First-principles data

alpha-GaN, Ca_Ga-Fe_Ga pair, charge -1, spin 5/2, about Cs symmetry, nucleus: Ga with 4 N at 1.94 to 1.95 Å, 3.15 Å from the atom with the most spin, mean of 2 alike by PBEsol on HSE06 geometries (remark: the isotropic part lacks core polarization) -> ⁶⁹Ga isotropic hyperfine coupling 10.1 MHz, ⁶⁹Ga anisotropic hyperfine parameter b (A∥ = a + 2b) 1.05 MHz
β-Ga2O3, Cl_O-Li_Ga pair, charge 0, spin 1/2, on the Ga site with 4 O at a mean 1.84 Å and the O site with 3 Ga at a mean 1.91 Å, about C1 symmetry, nucleus: Ga with 4 O at 1.83 to 1.86 Å, 3.28 Å from the atom with the most spin by DD-PBE0 on HSE06 geometries (remark: the isotropic part lacks core polarization) -> ⁶⁹Ga isotropic hyperfine coupling -18.5 MHz, ⁶⁹Ga anisotropic hyperfine parameter b (A∥ = a + 2b) 0.47 MHz